Sr3Ge2O4Se3 (R3m): calculated and measured properties

Density. In the lab it is 4.6 g/cm³ (trigonal, X-ray diffraction). Calculations give 4.66 g/cm³ with r²SCAN+rVV10.

Band gap. In the lab it is 2.96 eV (trigonal). Calculations give 2.83 eV with r²SCAN+rVV10 and 3.43 eV with hybrid DFT (HSE06).